Simulation summary

At the r²SCAN level, Na4LiI5 in R-3m (-2% biaxial strain in the (11-20) plane) shows an atomic volume of 31 Å³ per atom. According to MACE-MPA-0 (machine-learned potential), Ti2W3Ni in C2 (at 4 GPa) (remark: doubtful) has an atomic volume of 15 Å³ per atom. According to PBEsol, Ag12CuIn3 in P4/mmm (+1.2% uniaxial strain along [110]) has a calculated band gap of 0.0 eV. At the r2SCAN+SOC level, Au3AgIn3Bi2 in C2221 (remark: doubtful: it includes the strain energy of another functional's geometry) shows a formation enthalpy of -0.1 eV per atom.